Calculated properties

## Ti$_4$FeNi (P4/mmm, No. 123)
PET-OMat-S (machine-learned potential) results
stiffness matrix element C44: 62.38 GPa
ν$_{VRH}$: 0.311
v$_L$ (polycrystal): 6.114 km s⁻¹
polycrystalline transverse sound velocity: 3.199 km s⁻¹
Debye temperature from elastic constants: 438.3 K

## NbIr$_5$Ga$_4$ (P4/mmm, No. 123)
SevenNet-l3i5 (machine-learned potential) results
stiffness matrix element C44: 30.20 GPa
ν$_{VRH}$: 0.415
v$_L$ (polycrystal): 4.381 km s⁻¹
polycrystalline transverse sound velocity: 1.668 km s⁻¹
Debye temperature from elastic constants: 229.3 K

## Pb2Sn4S3Se3 (P-3m1)
PBEsol results
stiffness matrix element C44: 50.61 GPa
ν$_{VRH}$: 0.266
v$_L$ (polycrystal): 3.896 km s⁻¹
polycrystalline transverse sound velocity: 2.198 km s⁻¹
Debye temperature from elastic constants: 247.1 K

## HfZr$_6$In (P$\bar{6}$m2, No. 187)
PET-MAD-S 1.6 (machine-learned potential) results
stiffness matrix element C44: 26.87 GPa
ν$_{VRH}$: 0.432

## Rb2Li2SeTe (P4mm)
PBEsol results
stiffness matrix element C44: 10.05 GPa
ν$_{VRH}$: 0.255
v$_L$ (polycrystal): 3.198 km s⁻¹
polycrystalline transverse sound velocity: 1.835 km s⁻¹
Debye temperature from elastic constants: 198.4 K

## WPd5Cu4 (P4/mmm)
PET-MAD-S 1.6 (machine-learned potential) results
stiffness matrix element C44: 106.2 GPa
ν$_{VRH}$: 0.329
v$_L$ (polycrystal): 4.592 km s⁻¹
polycrystalline transverse sound velocity: 2.317 km s⁻¹
Debye temperature from elastic constants: 323.8 K

## Li$_2$RaSiS$_4$ (I$\bar{4}$2m, No. 121)
PET-MAD-S 1.6 (machine-learned potential) results
stiffness matrix element C44: 11.40 GPa
ν$_{VRH}$: 0.342
v$_L$ (polycrystal): 4.313 km s⁻¹
polycrystalline transverse sound velocity: 2.114 km s⁻¹
Debye temperature from elastic constants: 247.2 K

## Ti$_5$MoCu$_2$ (I4/mmm, No. 139)
PET-MAD-S 1.6 (machine-learned potential) results
stiffness matrix element C44: 75.92 GPa
ν$_{VRH}$: 0.345
v$_L$ (polycrystal): 5.373 km s⁻¹
polycrystalline transverse sound velocity: 2.613 km s⁻¹
Debye temperature from elastic constants: 352.3 K

## Li$_3$WO$_3$F$_3$ (R3, No. 146)
PET-MAD-S 1.6 (machine-learned potential) results
stiffness matrix element C44: 31.32 GPa
frequency of the highest optical mode at Γ in the computed cell: 938.8 cm^-1
ν$_{VRH}$: 0.259
v$_L$ (polycrystal): 4.830 km s⁻¹
polycrystalline transverse sound velocity: 2.755 km s⁻¹
Debye temperature from elastic constants: 420.0 K

## KRuS$_3$ (R$\bar{3}$m, No. 166)
PET-OMat-S (machine-learned potential) results
stiffness matrix element C44: 2.92 GPa
ν$_{VRH}$: 0.322
v$_L$ (polycrystal): 3.336 km s⁻¹
polycrystalline transverse sound velocity: 1.710 km s⁻¹
Debye temperature from elastic constants: 198.1 K

## Mg$_3$VRh$_4$ (R$\bar{3}$m, No. 166)
PET-OMat-S (machine-learned potential) results
stiffness matrix element C44: 61.76 GPa
ν$_{VRH}$: 0.293
v$_L$ (polycrystal): 5.488 km s⁻¹
polycrystalline transverse sound velocity: 2.969 km s⁻¹
Debye temperature from elastic constants: 403.1 K

## Ti$_5$Cr$_3$N$_8$ (P4mm, No. 99)
MACE-MPA-0 (machine-learned potential) results
stiffness matrix element C44: 74.39 GPa
ν$_{VRH}$: 0.276

## SrIr$_2$CuGa$_4$ (R$\bar{3}$m, No. 166)
PET-OMat-S (machine-learned potential) results
stiffness matrix element C44: 27.75 GPa
ν$_{VRH}$: 0.356
v$_L$ (polycrystal): 3.439 km s⁻¹
polycrystalline transverse sound velocity: 1.626 km s⁻¹
Debye temperature from elastic constants: 206.4 K

## AuCuF6 (R-3)
PBEsol results
stiffness matrix element C44: 26.38 GPa
ν$_{VRH}$: 0.212
v$_L$ (polycrystal): 3.051 km s⁻¹
polycrystalline transverse sound velocity: 1.844 km s⁻¹
Debye temperature from elastic constants: 252.3 K

## ordered Sr$_{0.5}$Ca$_{0.5}$Se$_2$ (P4/nbm, No. 125)
SevenNet-l3i5 (machine-learned potential) results
stiffness matrix element C44: 20.97 GPa
ν$_{VRH}$: 0.273
v$_L$ (polycrystal): 3.799 km s⁻¹
polycrystalline transverse sound velocity: 2.123 km s⁻¹
Debye temperature from elastic constants: 236.5 K

## HfMoAs (P$\bar{6}$2m, No. 189)
PET-OMat-S (machine-learned potential) results
stiffness matrix element C44: 113.9 GPa
ν$_{VRH}$: 0.257
v$_L$ (polycrystal): 5.305 km s⁻¹
polycrystalline transverse sound velocity: 3.033 km s⁻¹
Debye temperature from elastic constants: 390.3 K

## Ti$_4$MoNi (P4/mmm, No. 123)
SevenNet-0 (machine-learned potential) results
stiffness matrix element C44: 32.09 GPa
ν$_{VRH}$: 0.395
v$_L$ (polycrystal): 5.533 km s⁻¹
polycrystalline transverse sound velocity: 2.307 km s⁻¹
Debye temperature from elastic constants: 312.3 K

## ScTiSnN (P6$_3$mc, No. 186)
MACE-MPA-0 (machine-learned potential) results
stiffness matrix element C44: 73.16 GPa
ν$_{VRH}$: 0.224
v$_L$ (polycrystal): 5.851 km s⁻¹
polycrystalline transverse sound velocity: 3.491 km s⁻¹
Debye temperature from elastic constants: 459.8 K

## H$_3$SeBr (R3m, No. 160)
r2SCAN+D3(BJ) results
remark: doubtful: it relaxed to a cell whose proportions differ from the given one's by over 8%
stiffness matrix element C44: 9.52 GPa
ν$_{VRH}$: 0.302

## VMoF$_6$ (R$\bar{3}$, No. 148)
PET-OMat-S (machine-learned potential) results
stiffness matrix element C44: 34.38 GPa
ν$_{VRH}$: 0.022
v$_L$ (polycrystal): 3.325 km s⁻¹
polycrystalline transverse sound velocity: 2.324 km s⁻¹
Debye temperature from elastic constants: 306.8 K

## Ag$_2$GaBO$_4$ (I$\bar{4}$, No. 82)
MACE-MPA-0 (machine-learned potential) results
stiffness matrix element C44: 35.38 GPa
ν$_{VRH}$: 0.384
v$_L$ (polycrystal): 5.115 km s⁻¹
polycrystalline transverse sound velocity: 2.220 km s⁻¹
Debye temperature from elastic constants: 328.8 K

## Hg5SeTe4 (I-4)
PET-OMAD-S (machine-learned potential) results
stiffness matrix element C44: 18.37 GPa
ν$_{VRH}$: 0.371
v$_L$ (polycrystal): 2.682 km s⁻¹
polycrystalline transverse sound velocity: 1.214 km s⁻¹
Debye temperature from elastic constants: 126.5 K

## LaZrSi (P4/nmm)
PET-MAD-S 1.6 (machine-learned potential) results
stiffness matrix element C44: 13.79 GPa
ν$_{VRH}$: 0.350
v$_L$ (polycrystal): 3.836 km s⁻¹
polycrystalline transverse sound velocity: 1.841 km s⁻¹
Debye temperature from elastic constants: 211.5 K

## Ti3Nb2Al2C3 (R3m)
PET-MAD-S 1.6 (machine-learned potential) results
stiffness matrix element C44: 140.0 GPa
ν$_{VRH}$: 0.196

## ScCoBN (P4/nmm)
PET-OMat-S (machine-learned potential) results
stiffness matrix element C44: 119.7 GPa
ν$_{VRH}$: 0.269
v$_L$ (polycrystal): 8.248 km s⁻¹
polycrystalline transverse sound velocity: 4.639 km s⁻¹
Debye temperature from elastic constants: 711.2 K

## Al$_2$SiS (I$\bar{4}$2d, No. 122)
HSE06 results
stiffness matrix element C44: 48.34 GPa
ν$_{VRH}$: 0.273
v$_L$ (polycrystal): 7.459 km s⁻¹
polycrystalline transverse sound velocity: 4.165 km s⁻¹
Debye temperature from elastic constants: 496.0 K

## tetragonal antiperovskite Cr$_3$NAs
PET-OMat-S (machine-learned potential) results
stiffness matrix element C44: 71.21 GPa
ν$_{VRH}$: 0.304
v$_L$ (polycrystal): 6.399 km s⁻¹
polycrystalline transverse sound velocity: 3.393 km s⁻¹
Debye temperature from elastic constants: 503.8 K

## Sc3Rh2PdGa3 (P-62m)
PET-OMat-S (machine-learned potential) results
stiffness matrix element C44: 55.74 GPa
ν$_{VRH}$: 0.341
v$_L$ (polycrystal): 4.798 km s⁻¹
polycrystalline transverse sound velocity: 2.356 km s⁻¹
Debye temperature from elastic constants: 305.3 K

## MgCd$_2$HgTe$_4$ (R3m, No. 160)
PET-OMat-S (machine-learned potential) results
stiffness matrix element C44: 11.21 GPa
ν$_{VRH}$: 0.332
v$_L$ (polycrystal): 3.041 km s⁻¹
polycrystalline transverse sound velocity: 1.526 km s⁻¹
Debye temperature from elastic constants: 154.3 K

## SrCa$_2$Zn$_3$ (P4/mmm, No. 123)
MACE-MPA-0 (machine-learned potential) results
stiffness matrix element C44: 20.94 GPa
ν$_{VRH}$: 0.216
v$_L$ (polycrystal): 3.724 km s⁻¹
polycrystalline transverse sound velocity: 2.242 km s⁻¹
Debye temperature from elastic constants: 246.8 K

## Ti2RuAl3 (P63/mmc)
MACE-MPA-0 (machine-learned potential) results
stiffness matrix element C44: 78.80 GPa
ν$_{VRH}$: 0.307
v$_L$ (polycrystal): 6.711 km s⁻¹
polycrystalline transverse sound velocity: 3.540 km s⁻¹
Debye temperature from elastic constants: 471.2 K

## YTiVIr$_2$ (F222, No. 22)
MACE-MPA-0 (machine-learned potential) results
remark: doubtful: it relaxed to a cell whose proportions differ from the given one's by over 8%
stiffness matrix element C44: 39.93 GPa
ν$_{VRH}$: 0.367
v$_L$ (polycrystal): 4.190 km s⁻¹
polycrystalline transverse sound velocity: 1.919 km s⁻¹
Debye temperature from elastic constants: 242.5 K